DFT results

We ran r²SCAN+U on CaCo2O4 [Pnma, No. 62] and found that its mh* along b is 4.2 mₑ, its mh* along c is 6.0 mₑ and its hole eff. mass (a direction) is 8.6 mₑ. We ran r2SCAN on Mg2Cu5Zn5 [Pmmm, No. 47] and found that its enthalpy of formation is -0.1 eV/atom. When Ca2Y [P-3m1, No. 164] is calculated with r2SCAN, the per-atom electron population of the occupied Y(4d) states is 2.1 and the occupied Y 4d band center relative to the Fermi level is -0.64 eV. We ran HSE06 on Rb3Na2ZnF9 [P-3m1, No. 164] and found that its calculated energy gap for one spin direction is 9.32 eV. When Cs2ReH9 [P-62m, No. 189] is calculated with HSE06, the calculated bandgap energy is 5.9 eV. We ran r2SCAN on Hf2MoAg [P4/mmm, No. 123] and found that its Vzz(Hf) is 8.07 ×10²¹ V/m², its electric field gradient asymmetry η at the hafnium nucleus is 0.00, its magnitude of the Hf quadrupole coupling constant is 657 MHz, its highest Hf NQR frequency is 141 MHz, its Vzz(Mo) is 11.5 ×10²¹ V/m² and its electric field gradient asymmetry η at the molybdenum nucleus is 0.00. We ran r2SCAN on Sr2Zn5Al [Cmcm] and found that its abs. cross section per particle volume (small sphere in water, 400–700 nm) is 23 μm²/μm³ and its abs. cross section per particle volume (small sphere in water, 700–1350 nm) is 4.3 μm²/μm³. We ran r²SCAN+rVV10 on Cs2NaHoCl6 [Fm-3m] and found that its C11 is 51.7 GPa, its C12 is 11.6 GPa and its C44 is 11.7 GPa. When RbCoInF6 [C2/c, No. 15] is calculated with r²SCAN+U, the valence-band separation Ev1 − Ev2 within the VBM spin channel is 0.16 eV. When Mg4P6ON12 [I-43m, No. 217] is calculated with r²SCAN shifted to the HSE06 gap, the optical absorption edge at 10 μm⁻¹ (direct transitions only) is 6.79 eV, the linear absorption coefficient (direct transitions, 589 nm) is 0.00 per μm and the theoretical maximum power conversion efficiency of a 0.5 μm thick solar cell from direct absorption is 0.0 %. We ran r2SCAN on Y2MgZr [P4/mmm, No. 123] and found that its calculated bandgap energy is 0.0 eV. When La3AgGa3 [C2/m, No. 12] is calculated with r2SCAN, the nearest-neighbour spacing d(Ga–Ga) is 2.52 Å, the minimum silver–gallium bond distance d_min is 2.69 Å, the minimum lanthanum–silver bond distance d_min is 3.21 Å and the minimum lanthanum–gallium bond distance d_min is 3.23 Å.